tetragonal Cu1 Ge1 Zr1 (P4/nmm, No. 129); DFT-r2SCAN; formation energy from the elements: -0.65 eV atom⁻¹
hexagonal C1 Hf1 Sn1 Zr1 (P-6m2, No. 187); DFT-r2SCAN; formation energy from the elements: -0.89 eV atom⁻¹
trigonal Al3 Ba1 Ga1 O8 Sr1 (P3, No. 143); DFT-r2SCAN; static dielectric constant: 11.7
rhombohedral In1 O6 Sc3 (R-3, No. 148); DFT-r2SCAN; formation energy from the elements: -3.31 eV atom⁻¹
orthorhombic Cd1 Pb1 Sn1 Te3 (Imm2, No. 44); HSEsol; electronic DOS in a window of about ±0.2 eV centered on the Fermi energy: 0.074 states/eV per atom
monoclinic Cs1 S2 V1 (C2/c, No. 15), uniaxial strain ε = -3% along [010]; DFT-r2SCAN (remark: doubtful); volume per atom: 29.9 Å³/atom
monoclinic Be2 S3 Te1 Zn2 (Cm, No. 8); DFT-r2SCAN; average distance from S to its 4 nearest neighbors: 2.256 angstrom; average distance from Te to its 4 nearest neighbors: 2.478 angstrom
Sc2O2S (P-3m1); DFT (LDA); directional harmonic mean hole mass ⟨1/m<sub>h</sub>*⟩⁻¹: 0.682 m_e
trigonal Ba1 La1 Pd2 Sb2 (P-3m1, No. 164); rSCAN; electronic DOS in a window of about ±0.2 eV centered on the Fermi energy: 0.300 states/eV per atom
tetragonal Cd1 S1 Te2 Zn2 (I-4m2, No. 119), uniaxial strain ε = +1.5% along [001]; DFT-PBEsol; strain energy: 0.699 meV per atom; axial stress under uniaxial loading (tensile positive): 0.572 GPa
tetragonal EuGe<sub>2</sub> (europium digermanide) (I4/mmm, No. 139); DFT-PBEsol; ρ<sub>calc</sub>: 6.864 g/cm^3; mean nearest-neighbor separation: 2.549 angstrom; lattice parameter a: 4.202 angstrom; length of lattice vector c: 8.144 angstrom; average first-shell bond length around the Ge site: 2.383 angstrom [experiment: EuGe2 (hexagonal, EuGe2 type, P-3m1): density 6.67 g/cm³ (pycnometry)]
tetragonal Ru1 Ta1 Ti1 W1 (P4mm, No. 99); DFT-r2SCAN; electronic DOS in a window of about ±0.2 eV centered on the Fermi energy: 0.567 states/eV per atom; mean Fermi velocity ⟨v<sub>F</sub>⟩: 4.698 10⁵ m/s; intraband plasma frequency ω<sub>p</sub> (isotropic average): 5.516 eV; unscreened plasma energy in the basal plane: 5.772 eV; ħω_p,c: 4.965 eV; product of resistivity and electron mean free path, averaged over directions: 10.63 10⁻¹⁶ Ω m²
TlAuI2 (C2/m); mBJ; conduction-band effective mass: 0.83 m_e
YRu2Ga2C (P4/mmm); PET-OMat-S (machine-learned potential); lowest zone-center optical phonon frequency (negative if imaginary): 82.18 cm^-1
tetragonal Ni2 Re1 Ti3 (P4/mmm, No. 123), uniaxial strain ε = -1.5% along [100]; DFT-r2SCAN; calculated band-gap energy: 0.00 eV
orthorhombic Al2 As1 P1 (Pmc2<sub>1</sub>, No. 26), uniaxial strain ε = +1.5% along [100]; DFT-PBEsol; strain energy: 1.659 meV per atom; axial stress under uniaxial loading (tensile positive): 1.651 GPa